Compound	Case	Theory	Remark	Result
wurtzite CoO(0001) with 5.7 bridging OH per nm² (a model of cobalt's native oxide)	reaction O-H* + Hf(NMe2)4 → O-Hf(NMe2)3* + HNMe2 (Hf(NMe2)4 = tetrakis(dimethylamido)hafnium) at a full inhibitor layer of aniline (bound by aniline + OH* → C6H6N* + H2O; 3.6 per nm²), 1.40 nm² cell	HSE06-D3(BJ)//r2SCAN+rVV10	not checked against measurements	transition-state energy relative to the separated reactants 0.56 eV; activation energy from the adsorbed state 1.43 eV
bare TiN(100)	reaction [C2H5O]* + Ru(dmbd)(CO)3 → [C2H5O]Ru(dmbd)(CO)2* + CO (Ru(dmbd)(CO)3 = tricarbonyl(2,3-dimethylbutadiene)ruthenium) at a full inhibitor layer of ethanol (bound by EtOH → C2H5O* + ½ H2; 6.7 per nm²), less one molecule per cell,, 1.78 nm² cell	rev-vdW-DF2//r2SCAN+rVV10	not checked against measurements; a higher saddle may lie on the way; an unconfirmed saddle	transition-state energy relative to the separated reactants 2.38 eV
amorphous SiO₂ surface with an OH density of 4.1 nm⁻²	reaction Ru(tmm)(CO)3 → Ru(tmm)(CO)2* + CO (Ru(tmm)(CO)3 = tricarbonyl(trimethylenemethane)ruthenium) at a full inhibitor layer of HCOOH (bound by HCOOH + OH* → CHO2* + H2O; 4.1 per nm²), less one molecule per cell,, simulation cell cross-section 1.45 nm²	rev-vdW-DF2//r2SCAN+rVV10	not checked against measurements; one patch of a glass that a learned potential made; the slab has a lower form	transition-state energy relative to the separated reactants 1.43 eV; activation energy from the adsorbed state 1.89 eV; shift of the transition-state energy by the inhibitor, inhibited less uninhibited surface, each at its best site 0.34 eV; final-state energy with products adsorbed, relative to reactants at infinite separation 1.28 eV; ΔE_rxn (separated reactants → separated products) 1.44 eV
amorphous Si3N4 with 4.3 NH2 and 4.3 NH per nm²	reaction [C5H7O2]* + RuCpEt(CO)2 → [C5H7O2]Ru(C5H5)Et(CO)* + CO (RuCpEt(CO)2 = dicarbonyl(cyclopentadienyl)(ethyl)ruthenium) at a full inhibitor layer of acetylacetone (enol) (bound by Hacac + NH2* → C5H7O2* + NH3; 3.4 per nm²), 1.16 nm² cell	rev-vdW-DF2//r2SCAN+rVV10	not checked against measurements; an unconfirmed saddle; its edge-sharing tetrahedra may be unusually reactive; one patch of a glass that a learned potential made; the slab has a lower form	transition-state energy relative to the separated reactants 1.59 eV; activation energy from the adsorbed state 2.17 eV
amorphous HfO₂ surface with an OH density of 6.7 nm⁻²	reaction O-H* + Hf(NEtMe)4 → O-Hf(NEtMe)3* + HNEtMe (Hf(NEtMe)4 = tetrakis(ethylmethylamido)hafnium) at a full inhibitor layer of butanethiol (bound by BuSH + OH* → C4H9S* + H2O; 3.3 per nm²), less one molecule per cell,, simulation cell cross-section 1.19 nm²	optB88-vdW//r2SCAN+rVV10	not checked against measurements; one patch of a glass that a learned potential made	transition-state energy relative to the separated reactants -1.26 eV; activation energy from the adsorbed state 0.24 eV; shift of the transition-state energy by the inhibitor, inhibited less uninhibited surface, each at its best site 0.92 eV; final-state energy with products adsorbed, relative to reactants at infinite separation -1.94 eV; ΔE_rxn (separated reactants → separated products) -1.65 eV
amorphous Al₂O₃ surface with an OH density of 7.2 nm⁻²	reaction [C3H7O]* + Mo(CO)6 → [C3H7O]Mo(CO)5* + CO at a full inhibitor layer of isopropanol (bound by iPrOH + OH* → C3H7O* + H2O; 3.6 per nm²), less one molecule per cell,, simulation cell cross-section 1.11 nm²	rev-vdW-DF2//r2SCAN+rVV10	not checked against measurements; one patch of a glass that a learned potential made; the slab has a lower form	transition-state energy relative to the separated reactants 0.90 eV; activation energy from the adsorbed state 1.40 eV; final-state energy with products adsorbed, relative to reactants at infinite separation 0.53 eV; ΔE_rxn (separated reactants → separated products) 0.54 eV
clean Ru(0001)	reaction HfCl4 → HfCl3* + Cl* at a full inhibitor layer of 1,2,4-triazole (bound by triazole → C2H3N3*; 3.8 per nm²), simulation cell cross-section 1.57 nm²	r2SCAN+rVV10	not checked against measurements; an unconfirmed saddle; the inhibitors move aside, over an unknown barrier	transition-state energy relative to the separated reactants -1.83 eV; activation energy from the adsorbed state 0.85 eV; shift of the transition-state energy by the inhibitor, inhibited less uninhibited surface, each at its best site 0.99 eV
clean W(110)	reaction Mo(CO)6 → Mo(CO)5* + CO* at a full inhibitor layer of butyltrihydroxysilane (bound by Si(nBu)(OH)3 → SiC4H11O3* + ½ H2; 5.4 per nm²), simulation cell cross-section 1.48 nm²	r2SCAN+rVV10	not checked against measurements; a structure isn't fully relaxed; from a constrained structure, not a true saddle; the inhibitors move aside, over an unknown barrier	transition-state energy relative to the separated reactants 7.61 eV; activation energy from the adsorbed state 8.03 eV; shift of the transition-state energy by the inhibitor, inhibited less uninhibited surface, each at its best site 13.21 eV
amorphous silicon oxycarbide with 9% C and no H (modelled as Si42C10O64)	reaction Si-O + HCl → Si-Cl + H-O of one molecule with one Si-O bond, lowest found in a search over such bonds	rev-vdW-DF2 on r2SCAN+rVV10 geometries	barely checked against measurements; the glass is a bond-switching model; probably about 0.2 eV too low, to judge by coupled cluster on molecules	reaction barrier measured from the free molecule and the empty glass 0.11 eV
clean Pt(111)	reaction Hf(NMe2)4 → Hf(NMe2)3* + NMe2* (Hf(NMe2)4 = tetrakis(dimethylamido)hafnium) at a full inhibitor layer of acetylacetone (enol) (bound by Hacac → C5H7O2* + ½ H2; 2.4 per nm²), simulation cell cross-section 1.67 nm²	rev-vdW-DF2//r2SCAN+rVV10	not checked against measurements; from a constrained structure, not a true saddle; other bonds change too; the inhibitors move aside, over an unknown barrier	transition-state energy relative to the separated reactants 0.82 eV; activation energy from the adsorbed state 1.51 eV; shift of the transition-state energy by the inhibitor, inhibited less uninhibited surface, each at its best site 3.38 eV
clean Mo(110)	reaction MoO2Cl2 → MoOCl* + O* + Cl* (in which further bonds part too), simulation cell cross-section 1.12 nm²	optB88-vdW//r2SCAN+rVV10	r2SCAN+rVV10 missed its lab check on barriers; a higher saddle may lie on the way; a lower path may exist; a structure isn't fully relaxed; other bonds change too	transition-state energy relative to the separated reactants -4.63 eV; largest on-path barrier, referenced to a local minimum along the path 0.09 eV
amorphous Ta₂O₅ surface with an OH density of 4.7 nm⁻²	reaction Ru(tmm)(CO)3 → Ru(tmm)(CO)2* + CO (Ru(tmm)(CO)3 = tricarbonyl(trimethylenemethane)ruthenium) at a full inhibitor layer of (dimethylamino)trimethylsilane (bound by SiMe3(NMe2) + H* → SiC3H9* + C2H7N; 3.9 per nm²), simulation cell cross-section 1.27 nm²	HSE06-D3(BJ)//r2SCAN+rVV10	not checked against measurements; from a constrained structure, not a true saddle; one patch of a glass that a learned potential made; the slab has a lower form	transition-state energy relative to the separated reactants 5.61 eV; activation energy from the adsorbed state 6.18 eV; shift of the transition-state energy by the inhibitor, inhibited less uninhibited surface, each at its best site 4.96 eV
La₂Si₂O₇ (amorphous)	reaction Si-O + H2O → Si-OH + H-O of one molecule with one Si-O bond, attack at Si with 4 O nearest neighbors, breaking a typical 1.64 Å bond to O, which has 1 Si and 2 La neighbors and bond angles of 95° and 118° with that bond	r2SCAN on r2SCAN+rVV10 geometries	barely checked against measurements; a learned potential made the glass; other bonds change too; probably about 0.2 eV too low, to judge by coupled cluster on molecules; the search is unsure in glasses with a metal; the highest of 3 saddles; a higher saddle may lie on the way	reaction barrier measured from the free molecule and the empty glass 1.41 eV
amorphous hydrogenated silicon carbonitride (a-SiCN:H) containing 39 at.% hydrogen (Si₃₆N₂₂C₂₈H₅₄ model)	reaction Si-C + HCl → Si-Cl + H-C of one molecule with one Si-C bond, one representative bond, r = 1.85 Å, attacked atom Si (neighbors H ×1, N ×1, C ×2), leaving atom C (neighbors H ×1, Si ×3, angles to the bond 106°/110°/116°)	r2SCAN+rVV10	barely checked against measurements; the glass is a bond-switching model; probably about 0.2 eV too low, to judge by coupled cluster on molecules; the highest of 2 saddles	reaction barrier measured from the free molecule and the empty glass 2.05 eV; activation energy relative to the molecule's lowest-energy state next to the bond 2.28 eV
amorphous SiOCN with 11% H (modelled as Si40O40N18C10H14)	reaction Si-O + HF → Si-F + H-O of one molecule with one Si-O bond, lowest found in a search over such bonds	PBE0-D3(BJ) on r2SCAN+rVV10 geometries	barely checked against measurements; the glass is a bond-switching model; probably about 0.2 eV too low, to judge by coupled cluster on molecules	reaction barrier measured from the free molecule and the empty glass 0.25 eV
bare C54-TiSi2(001)	reaction Mo(cht)(CO)3 → Mo(cht)(CO)2* + CO* (Mo(cht)(CO)3 = tricarbonyl(cycloheptatriene)molybdenum), 1.57 nm² cell	r2SCAN+rVV10	this method missed its lab check on barriers; a structure isn't fully relaxed; other bonds change too; the slab has a lower form	transition-state energy relative to the separated reactants -2.86 eV
amorphous SrTiO3	reaction Sr-O + H2O → Sr-OH + H-O of one molecule with one Sr-O bond, lowest found in a search over such bonds	PBE0-D3(BJ) on r2SCAN+rVV10 geometries	barely checked against measurements; a learned potential made the glass; probably about 0.2 eV too low, to judge by coupled cluster on molecules; the search is unsure in glasses with a metal; the attacked bond doesn't fully break	reaction barrier measured from the free molecule and the empty glass -1.02 eV
bare Cu(111)	reaction Hf(NO3)4 → HfN4O12* (with its ring open) at a full inhibitor layer of butanethiol (bound by BuSH → C4H9S* + ½ H2; 6.1 per nm²), less one molecule per cell,, 1.48 nm² cell	r2SCAN+rVV10	not checked against measurements; from a constrained structure, not a true saddle; the inhibitors move aside, over an unknown barrier; the top may be a constrained point on the way into the layer	transition-state energy relative to the separated reactants 0.72 eV
Si(100)-(2×1), with one H on each dimer atom	reaction Si-H* + Ru(tmm)(CO)3 → Si-Ru(CO)3(tmm·H)* (Ru(tmm)(CO)3 = tricarbonyl(trimethylenemethane)ruthenium) at a full inhibitor layer of butylphosphonic acid (bound by BuPO3H2 + H* → PC4H10O3* + H2; 5.1 per nm²), 1.18 nm² cell	r2SCAN+rVV10	not checked against measurements; a surface atom is drawn up, over an unknown barrier; from a constrained structure, not a true saddle; its electronic state is in doubt; other bonds change too	transition-state energy relative to the separated reactants 5.86 eV; activation energy from the adsorbed state 6.31 eV; shift of the transition-state energy by the inhibitor, inhibited less uninhibited surface, each at its best site 4.67 eV